MnFe2Al3 (space group P4/mmm, #123), under 8 GPa pressure by DFT-PBEsol => average DOS within approximately ±0.2 eV of the Fermi level 0.937 states/eV per atom, spin polarization near the Fermi level -65.99 %, largest on-site spin moment 2.051 Bohr magnetons
VS2 (space group R-3m, #166) by DFT (LDA) => average DOS within approximately ±0.2 eV of the Fermi level 0.824 states/eV per atom, average Fermi velocity 2.647 10⁵ m/s, largest on-site spin moment 0.000 Bohr magnetons
Ti2MoGa (space group P4/mmm, #123) by DFT (LDA) => average DOS within approximately ±0.2 eV of the Fermi level 0.647 states/eV per atom, average Fermi velocity 3.601 10⁵ m/s
Ta2Cr3Mn (space group R-3m), on the lattice of Ta2V3Mn by r2SCAN+rVV10 => average DOS within approximately ±0.2 eV of the Fermi level 1.450 states/eV per atom
TiNi5 (space group Cmmm, #65), -1% strain applied along the [001] axis by DFT-r2SCAN => average DOS within approximately ±0.2 eV of the Fermi level 1.032 states/eV per atom, strain energy 0.525 meV/atom, uniaxial normal stress (compression negative) -1.525 GPa
Ti3InN (space group Pmmm, #47) by DFT (LDA) => average DOS within approximately ±0.2 eV of the Fermi level 0.757 states/eV per atom
PdAuIn (space group Imma) by BLYP => average DOS within approximately ±0.2 eV of the Fermi level 0.205 states/eV per atom
Pt3TeS3Se2 (space group P3m1) by rVV10 => average DOS within approximately ±0.2 eV of the Fermi level 0.231 states/eV per atom, Hill-averaged shear modulus GH 33.22 GPa, polycrystalline Young's modulus (Hill) 83.22 GPa, elastic tensor component C11 167.2 GPa, elastic tensor component C12 54.75 GPa, elastic tensor component C13 36.18 GPa
SrAlZn2Si2 (space group P-3m1, #164), at the lattice parameters of SrMgZn2Si2 by DFT-HSE06 => average DOS within approximately ±0.2 eV of the Fermi level 0.217 states/eV per atom
ScSi (space group Pnma, #62) by DFT (LDA) => average DOS within approximately ±0.2 eV of the Fermi level 0.492 states/eV per atom
TiNbNi2Zn2 (space group P-3m1, #164), +2% strain applied along the [1-100] axis by r2SCAN+rVV10 => average DOS within approximately ±0.2 eV of the Fermi level 0.418 states/eV per atom, strain energy 3.755 meV/atom, uniaxial normal stress (compression negative) 4.500 GPa
Cu2Ir (space group Cmcm, #63) by r2SCAN+SOC => average DOS within approximately ±0.2 eV of the Fermi level 0.796 states/eV per atom
SrCuPb (space group I41md) by MS0 => average DOS within approximately ±0.2 eV of the Fermi level 0.457 states/eV per atom
FePt2Zn (space group P4/mmm, #123) by DFT-r2SCAN => average DOS within approximately ±0.2 eV of the Fermi level 0.398 states/eV per atom, average Fermi velocity 6.573 10⁵ m/s, spin polarization near the Fermi level -42.37 %, largest on-site spin moment 3.361 Bohr magnetons
LaPtSn (space group P-6m2), -1.2% biaxial strain in the (11-20) plane by DFT-HSE06 => average DOS within approximately ±0.2 eV of the Fermi level 0.310 states/eV per atom, average Fermi velocity 6.301 10⁵ m/s, strain energy 1.617 meV/atom, average in-plane stress (tensile positive) -0.938 GPa
BaNbAuAs2 (space group I-4m2), on the lattice of BaNbNiAs2 by DFT-PBEsol => average DOS within approximately ±0.2 eV of the Fermi level 0.896 states/eV per atom, ħω_p (directional average) 2.274 eV, in-plane Drude plasma frequency 2.356 eV, Drude plasma energy ħω_p along the c axis 2.099 eV, mean ρ0 × λ over crystal directions 23.15 10⁻¹⁶ Ω m², (ρλ)_ab 21.34 10⁻¹⁶ Ω m²